First-principles data

Formula & Space group & Theory & Bulk elastic modulus [GPa] \\
\hline
Y2Th3Sn3 & P63/mcm & r²SCAN & 71 \\